Computed values

Formula & Symmetry & Method & Result & experiment \\
\hline
MnRhSbO₆ & P4₂nm & r2SCAN+U & crystal density 6.59 g/cc; signed distance to the hull of all other phases (positive above) 31 meV/atom & - \\
GdMgPb & I4/mmm & r²SCAN & crystal density 8.00 g/cc; cohesive energy per atom 3.39 eV/atom; total DOS at the Fermi energy 0.328 per eV per atom & - \\
Ni₇O₈ & P2₁/m & r2SCAN+U & crystal density 6.31 g/cc; signed distance to the hull of all other phases (positive above) 51 meV/atom & - \\
silver chromate & Pnma & r²SCAN & crystal density 5.75 g/cc; signed distance to the hull of all other phases (positive above) -54 meV/atom; cohesive energy per atom 4.10 eV/atom & density 5.625 g/cm³ (298 K) \\
Co₃RhN & Pm3̄m & r²SCAN & crystal density 9.16 g/cc; signed distance to the hull of all other phases (positive above) 69 meV/atom; cohesive energy per atom 4.82 eV/atom; total DOS at the Fermi energy 0.95 per eV per atom & - \\
Na₃Fe₂S₄ & C2/c & r²SCAN & crystal density 2.76 g/cc; signed distance to the hull of all other phases (positive above) -55 meV/atom; cohesive energy per atom 3.76 eV/atom & Na3Fe2S4 (Pnma): density 2.71 g/cm³ (X-ray density, X-ray diffraction) \\
Na₃Cu₃Mn₂O₁₀ & Cm & r2SCAN+U & crystal density 4.36 g/cc & - \\
RbCoCl3 & P63/mmc & r2SCAN+rVV10 & crystal density 3.42 g/cc; signed distance to the hull of all other phases (positive above) -22 meV/atom; cohesive energy per atom 3.56 eV/atom & - \\
Ba₂PCl & R3̄m & r2SCAN+rVV10 & crystal density 4.07 g/cc; signed distance to the hull of all other phases (positive above) -36 meV/atom; cohesive energy per atom 4.32 eV/atom & density 4.01 g/cm³ (anti-α-NaFeO2 type) \\
OsBe₃B₂ & Imm2 & r²SCAN & crystal density 8.48 g/cc; cohesive energy per atom 5.52 eV/atom & - \\
WMo₂N₂ & I4/mmm & GGA-PBE & crystal density 11.83 g/cc; signed distance to the hull of all other phases (positive above) 111 meV/atom; cohesive energy per atom 6.52 eV/atom; total DOS at the Fermi energy 0.62 per eV per atom & - \\
KPN₂ & I4̄2d & r²SCAN & crystal density 3.29 g/cc & - \\